- 3C-SiC, Bᵢ, q = +1, no scattering by free electrons or holes: PBEsol (partly with r2SCAN force constants) + T-matrix and Boltzmann transport (remark: the same calculation in r2SCAN missed its lab check on dopants that give free carriers; the defect's scattering is probably a little low; may not be converged in the phonon mesh; from a small supercell, whose images affect the defect strongly) κ_lat(300 K) at a defect concentration of 1×10¹⁷ cm⁻³ 482 W m-1 K-1, kL (300 K, defect conc. 1e18 cm⁻³) 477 W m-1 K-1, κ_lat(300 K) at a defect concentration of 1×10¹⁹ cm⁻³ 436 W m-1 K-1, phonon thermal conductivity at room temperature and a defect density of 1 × 10²⁰ cm⁻³ 291 W m-1 K-1, phonon heat conductivity for 1 × 10²¹ defects per cubic centimeter at room temperature 144 W m-1 K-1
- H_i in a-In-Ga-Zn-O (In:Ga:Zn = 1:1:2), 162-atom cell, configuration 7: HISS + transition-state theory with r2SCAN prefactors (remark: a learned potential made the glass; the activation energy is too high, to judge by measurements; corrected for the glass's own relaxation) base-10 logarithm of the defect diffusivity in cm²/s at 100 °C in the +1 charge state -17.6, base-10 logarithm of the defect diffusivity in cm²/s at 200 °C in the +1 charge state -14.1, base-10 logarithm of the defect diffusivity in cm²/s at 300 °C in the +1 charge state -11.9, base-10 logarithm of the defect diffusivity in cm²/s at 400 °C in the +1 charge state -10.4
- a-C:H with a hydrogen content of 36 at.% (simulation cell C₉₆H₅₄), one Kr atom, site of lowest insertion energy in one supercell, nearest atom of the unperturbed glass 2.65 Å from its center, tightest contact Kr–H 2.71 Å: rev-vdW-DF2 on r2SCAN+rVV10 geometries (remark: not checked against measurements; the glass is a bond-switching model) E_sol (vs. free gas, < 0 if bound) -0.26 eV
- anatase TiO2 with 1 Sc for Ti and 1 interstitial H in 8 formula units, lowest arrangement found, stress-free, space group Cm: r2SCAN+rVV10 (remark: not checked against measurements) O contribution to the valence band maximum 0.97, normalised weight w_Ti at the conduction band edge 0.97
- diamond-cubic Ge (Fd-3m), Cr on Ge's site, charge -1, 3 unpaired electrons: r2SCAN + T-matrix (remark: not checked against measurements; leaves out scattering by the defect's spin or reorientation) phonon frequency at the scattering resonance 1.1 THz
- OH-terminated amorphous SiO₂ (4.1 OH nm⁻²), reaction O-H* + Ru(EtCp)(dmpd) → O-Ru(EtCp)* + Hdmpd (Ru(EtCp)(dmpd) = (2,4-dimethylpentadienyl)(ethylcyclopentadienyl)ruthenium) at a full inhibitor layer of trimethoxy(propyl)silane (bound by Si(nPr)(OMe)3 + H* → SiC5H13O2* + CH4O; 2.8 per nm²), 1.45 nm² of surface per supercell: ωB97M-V//r2SCAN+rVV10 (remark: not checked against measurements; from a constrained structure, not a true saddle; one patch of a glass that a learned potential made; the slab has a lower form) TS energy relative to separated reactants 3.13 eV, activation energy from the adsorbed state 3.88 eV, shift of the transition-state energy by the inhibitor, inhibited less uninhibited surface, each at its best site 3.58 eV
- the gas-phase dissociative electron attachment e⁻ + NbF5 → NbF4 + F⁻: B2GP-PLYP-D3(BJ)//ωB97X-D3(BJ) (remark: not checked against measurements) thermochemical onset at 0 K 1.95 eV
- a-In–Ga–Zn–O with cation ratio In:Ga:Zn = 3:1:1, O atom (bonded to 4 In; 2.37 Å from the defect) at an O vacancy holding one H (charge +1; as H on metal; the missing O was bonded to 2 In and 1 Zn; nearest metals In at 1.8 Å, Zn at 1.9 Å, In at 2.1 Å, In at 3.3 Å and Zn at 3.4 Å): LAK on r2SCAN geometries (remark: such values missed their lab check; a learned potential made the glass; includes a lasting rearrangement of the glass) ¹⁷O quadrupole coupling C_Q (eQV_zz/h) 1.74 MHz
- monoclinic HfO2(001) on amorphous SiO2, O atom (bonded to 1 Si at 1.61 Å and 2 Hf at 2.26 to 2.29 Å; 4.7 Å from the defect's centre; 0.2 Å into the monoclinic HfO2 from the interface) at an O vacancy with 2 La in place of 2 Hf beside it (charge 0; 0.9 Å into the monoclinic HfO2 from the interface) in a stack: DFT-HSE06 (remark: one small model of the interface; includes a wider rearrangement of the stack) IAO-derived net atomic charge q(O) in the ground state -0.89 e
- polycrystalline fluorite NiSi2 interconnect line with a 1 nm nonconducting liner, trench twice as deep as wide, 295 K, diffuse walls, grain length three times the conductor's width: LAK + a Boltzmann-Landauer line model (remark: not checked against measurements; some of the line model's inputs missed their lab checks; the grain boundaries' resistance may not be converged) R/L (w_trench = 12 nm) 1680 Ω/μm
- bare Rh(111), C atom (bonded to O and 2 C, and to Rh of the surface) of intact adsorbed acetone, coverage 1.01 per nm²: PBEsol ΔSCF on r2SCAN+rVV10 geometries C 1s core-level binding energy relative to EF (calibrated against one experimental peak) 284.99 eV
- the reaction CH3CCHCCH3* → CH3CCHCCH2* + H* on Al/Rh-terminated RhAl(110): rev-vdW-DF2 (remark: not checked against measurements) reaction energy relative to isolated adsorbed species, without coadsorbate interactions -0.25 eV
- model native oxide of Mo: a-MoO₃, 4.1 OH nm⁻², reaction SiMe3(NMe2) → SiMe3* + NMe2* (SiMe3(NMe2) = (dimethylamino)trimethylsilane), 1.46 nm² of surface per supercell: r2SCAN+rVV10 (remark: one patch of a glass that a learned potential made) Bader charge on the reacting O atom in the transition state -1.12 e, Bader charge on the reacting Mo atom in the transition state 2.72 e, Bader charge on the reacting Si atom in the transition state 2.99 e, Bader charge on the reacting N atom in the transition state -1.23 e
- thermal ALD of RuSi on Ru/Si-terminated CsCl-type RuSi(110) from RuCl4, then SiH2I2, doses: 10 Pa for 2 s then 100 Pa for 10 s, with 5 s purges: a mean-field microkinetic model on r2SCAN+rVV10//rev-vdW-DF2 (worse than guessing on published processes) (remark: this model missed its lab check; growth from the precursor alone may be false; some by-products' volatility is assumed; the precursor may be bound too weakly, as this method favours another spin; self-limited growth, off the film's composition) net per-cycle Ru growth at 100 °C 3.0 atoms/nm², net per-cycle Si growth at 100 °C 4.5 atoms/nm², net per-cycle Ru growth at 200 °C 7.1 atoms/nm², net per-cycle Si growth at 200 °C 11 atoms/nm²
- Mo(110) with half a monolayer of O adsorbed at three-fold hollows in a (2×1) pattern, surface Mo atom (bonded to H, 2 O and 10 Mo; 1.1 Å below the adsorbate-free surface's top heavy atom) beside reacted SiH3(NMe2) (split into C2H8NSi (on Mo and O) and H (on Mo)), at a coverage of 0.89/nm²: r2SCAN ΔSCF on r2SCAN+rVV10 geometries (remark: its lab check passed, but had no case like this; other products may be lower) Mo 3d5/2 core-level binding energy relative to EF (calibrated against one experimental peak) 228.32 eV, Mo 3d5/2 binding energy shift relative to the substrate peak 0.42 eV, Mo 3d5/2 CLS in the initial-state approximation, relative to the substrate peak 0.52 eV, screening component of the substrate-referenced molybdenum 3d5/2 binding-energy shift -0.10 eV
- N-terminated rock-salt TaN(111) / hcp Ru(0001) junction, listed bottom to top, common cell with 3:4 surface unit cells, peak strain 0.2%, successive crystals' close-packed directions rotated 30°: RPBE (remark: the same calculation in r2SCAN missed its lab check; an idealized interface) work of adhesion (WoA) at the bottom TaN/top Ru interface 1.09 J m⁻²
- hexafluorobutadiene adsorbed on bare β-Ga2O3(010), coverage 0.73 per nm², intact: r2SCAN+rVV10 (remark: the surface is metastable, as it has a lower form; at best metastable, as a reacted form is lower in r2SCAN+rVV10; a bond of the surface opens) shortest bond from adsorbate C to surface Ga 2.01 Å, shortest bond from adsorbate F to surface Ga 2.01 Å, shortest bond from adsorbate C to surface O 1.37 Å, maximum adsorption-induced C–C bond length change 0.210 Å, largest Δd(C-F) on adsorption 0.180 Å
- a-InGaZnO₄ at a low density of 5.53 g/cm³, O atom (bonded to 3 In and 1 Ga; 3.39 Å from the defect) at interstitial H (charge -1; as a hydroxyl; nearest metals In at 2.6 Å, In at 2.7 Å, In at 2.9 Å, Ga at 3.1 Å and In at 3.3 Å): DFT-r2SCAN (remark: not checked against measurements; a learned potential made the glass; metals trap two of the electrons, and in HSE06 such forms are almost never as stable as charge +1; without the cell's charged background, about 0.2 eV higher per unit of positive charge; with the core hole its sign may differ) O 1s binding energy shift in the initial-state approximation, relative to the O mean in the pristine film 0.15 eV, initial-state chemical shift of the O 1s XPS binding energy from the same atom's defect-free value 0.06 eV
- N dopant at the O site of amorphous In-Ga-O with cation ratio In:Ga = 3:1, on a fourfold O site with Ga (1.89, 1.98 Å) and In (2.15, 2.45 Å) neighbors in the pristine host, Fermi energy at the conduction band edge, with respect to ½N₂ and ½O₂: DFT-HSE06 (remark: a learned potential made the glass; not checked against measurements, and a related check on crystals missed; a single hole may be bound too weakly; one site in one model) E_form, charge state 0 4.77 eV
- beta′-AgZn (Pm3̄m, cubic): r2SCAN + Boltzmann transport with electron-phonon scattering (remark: this method missed its lab check) ρph(295 K) 5.37 μΩ-cm, electron mean free path λ at 295 K, from the ρλ product and the phonon-limited resistivity 15.2 nm
- the aqueous half-reaction [MnCl(H2O)5]²⁺ + e⁻ ⇌ [MnCl(H2O)5]⁺: LC-ωPBE-D3(BJ)/SMD//B3LYP-D4 with no outer waters and a literature proton hydration energy (remark: the same calculation in ωB97M-V/SMD missed its lab check; the method's mean absolute error on like measurements is 0.44 V) standard potential E° vs. SHE 1.97 V
- monoclinic HfO₂, space group P21/c, with La on 12.5% and Mo on 6.25% of cation sites, no applied stress, one SQS realization with cell contents Hf₂₆La₄Mo₂O₆₄: HSE06 on r2SCAN+rVV10 geometries (remark: not checked against measurements; the monoclinic phase is strongly distorted) relative energy (polar Pca2_1 phase = 0) -51.5 meV per formula unit
- SiI₃N(C(CH₃)(NCH₃))(CH₃)* → SiI₂N(C(CH₃)(NCH₃))(CH₃)* + I* on the Ni-terminated δ-Ni₂Si(100) surface (b < a < c): RPBE//rev-vdW-DF2 transition-state energy relative to the gas-phase reactant 0.07 eV
- fluorine incorporated in place of oxygen in an amorphous oxide of In, Ga and Zn in the atomic ratio 5:1:6, O site, original bond lengths Zn–O 2.02 Å, In–O 2.14 Å, Zn–O 2.24 Å, In–O 2.36 Å: DFT-r2SCAN (remark: a learned potential made the glass; not checked against measurements; one site in one model; the ion has left its site, so it's more like an interstitial near a neutral vacancy; in a larger cell the conduction band may take its electrons) trap depth Ec − Et (-1/+1) -0.94 eV